Simulation summary

[GGA-PBEsol] Mg2BeSTe2 in Imm2: electron effective mass m* = 0.29 m_0
[HSE] Rb2Na4Ag2S3O in Pm: electron effective mass m* = 0.52 m_0
[GGA-PBEsol] ordered Ag2CdSiSe3.5S0.5 in Pm, no. 6: electron effective mass m* = 0.09 m_0
[rMS-RPBEl] RbICl2 (rubidium dichloroiodide) in R-3m, no. 166: electron effective mass m* = 1.58 m_0
[AM05] SrCa2P2 in P-3m1: electron effective mass m* = 0.67 m_0
[DFT-LDA] Al2BP2As in P3m1, no. 156: electron effective mass m* = 0.34 m_0
[GGA-PBEsol] ordered In0.2Ga0.8N in I-4, no. 82: electron effective mass m* = 0.12 m_0
[WC] KNaCdS2 in I-4m2: electron effective mass m* = 0.23 m_0
[DFT-LDA] Cs2HSeI in P21/m, no. 11: electron effective mass m* = 0.34 m_0
[DFT-LDA] BaTa2O6 in C2/m: electron effective mass m* = 1.01 m_0
[DFT-LDA] CsKPb2O3 in C2, no. 5: electron effective mass m* = 0.50 m_0
[r²SCAN] CaBe5As4 in P-3m1, no. 164: electron effective mass m* = 0.45 m_0
[r²SCAN] BePbZnCdS4 in I-4, no. 82: electron effective mass m* = 0.52 m_0
[r²SCAN] BaSiSe3 in C2/m, no. 12: electron effective mass m* = 0.73 m_0
[WC] Sr2AgO2Cl in R-3m, no. 166: electron effective mass m* = 0.61 m_0
[DFT-LDA] BaMgPH in P3m1, no. 156: electron effective mass m* = 0.37 m_0
[optB86b-vdW] TlNO3 (thallium(I) nitrate) in R3m, no. 160 (remark: doubtful: it relaxed to a cell whose proportions differ from the given one's by over 8%): electron effective mass m* = 1.62 m_0
[r2SCAN+D3(BJ)-ATM] K5NaO2Po in P4/mmm, no. 123: electron effective mass m* = 0.41 m_0
[GGA-PBEsol] AuAsO2 in P21/m (remark: doubtful): electron effective mass m* = 0.65 m_0
[PBEsol+D3] Ag2GaBS4 in I-4, no. 82: electron effective mass m* = 0.20 m_0
[r²SCAN] SrPbBr4 in P4/mmm, no. 123: electron effective mass m* = 0.38 m_0
[PBEsol+D3] Cs2SrCl4 in I4/mmm: electron effective mass m* = 0.41 m_0
[r²SCAN] ordered LiAlS1.5Se0.5 in C2, no. 5: electron effective mass m* = 0.42 m_0
[r²SCAN] MgHfGeO5 in Cmc21, no. 36: electron effective mass m* = 0.51 m_0
[HSE] AgGaSiSe4 in I-4: electron effective mass m* = 0.21 m_0
[HLE17] ordered Sc0.25In0.25Al0.5N in P-4m2, no. 115: electron effective mass m* = 0.33 m_0
[TM] ordered InSbS1.5Se1.5 in R3m, no. 160: electron effective mass m* = 0.27 m_0
[r²SCAN] CsKCdO2 in C2/m, no. 12: electron effective mass m* = 0.41 m_0
[r²SCAN] InGa3P3Sb in Pm (remark: doubtful: the gap is so narrow that the bands may be inverted): electron effective mass m* = 0.08 m_0
[AM05] ScGaAl2O6 in R3m, no. 160: electron effective mass m* = 0.44 m_0
[GGA-PBEsol] Cs3RbAu2HCl in Pm, no. 6 (remark: doubtful): electron effective mass m* = 0.56 m_0
[vdW-DF-cx] Sn2Ta3SbO12 in P1, no. 1: electron effective mass m* = 0.80 m_0